Compound  System  Functional  Longest B bond length in the first coordination shell [angstrom]  ε_zz (z normal to the (001) plane) [%]
B27 iron monoboride  biaxial ε_∥ = +1.6%, (001) plane  DFT (PBEsol)  1.804  -1.183